DFT results

[WC] wurtzite AlSb, -2.25% isotropic strain within the (10-10) plane: lowest optical phonon at the zone centre (negative if imaginary) = 36.89 cm⁻¹
[SevenNet-l3i5 (machine-learned potential)] In2GaAlS6 [R3]: lowest optical phonon at the zone centre (negative if imaginary) = 45.40 cm⁻¹
[DFT (LDA)] AgAlSSe [R3m]: lowest optical phonon at the zone centre (negative if imaginary) = 42.97 cm⁻¹
[SevenNet-0 (machine-learned potential)] PbSi3Ge4 [P3m1] (remark: doubtful: it relaxed to a cell whose proportions differ from the given one's by over 8%): lowest optical phonon at the zone centre (negative if imaginary) = 24.03 cm⁻¹
[PET-OMat-S (machine-learned potential)] Cu3SbTe4 [Pm-3m]: lowest optical phonon at the zone centre (negative if imaginary) = 40.63 cm⁻¹
[DFT (PBEsol)] ordered Ge0.5Si0.5O2 [I-4m2]: lowest optical phonon at the zone centre (negative if imaginary) = 256.8 cm⁻¹
[PET-MAD-S 1.6 (machine-learned potential)] ordered In0.5Ga0.5P [P3m1], +1.2% isotropic strain within the (0001) plane: lowest optical phonon at the zone centre (negative if imaginary) = 67.24 cm⁻¹
[MACE-MPA-0 (machine-learned potential)] ordered GaP0.25As0.75 [Pmm2]: lowest optical phonon at the zone centre (negative if imaginary) = 73.50 cm⁻¹
[DFT (PBEsol)] Sn2AlTaO6 [P4/mmm]: lowest optical phonon at the zone centre (negative if imaginary) = -100.6 cm⁻¹
[MACE-MPA-0 (machine-learned potential)] SnGe2SeTe2 [Imm2]: lowest optical phonon at the zone centre (negative if imaginary) = -88.60 cm⁻¹
[PET-OMAD-S (machine-learned potential)] ZrMoCSn [Pmm2]: lowest optical phonon at the zone centre (negative if imaginary) = 38.60 cm⁻¹
[PET-MAD-S 1.6 (machine-learned potential)] TiMo [Cmmm], shear strain of +3.6% between the [100] and [010] directions: lowest optical phonon at the zone centre (negative if imaginary) = 171.3 cm⁻¹
[PET-OMAD-S (machine-learned potential)] Sn4ZnS5 [I4/mmm]: lowest optical phonon at the zone centre (negative if imaginary) = -135.1 cm⁻¹
[DFT (PBE)] Sr2TiHfO6 [I4/m]: lowest optical phonon at the zone centre (negative if imaginary) = -33.30 cm⁻¹
[DFT (PBE)] K2NaGaAs2 [Ibam]: lowest optical phonon at the zone centre (negative if imaginary) = 69.48 cm⁻¹
[GFN1-xTB (tight binding)] In6N5P [Cm]: lowest optical phonon at the zone centre (negative if imaginary) = 44.74 cm⁻¹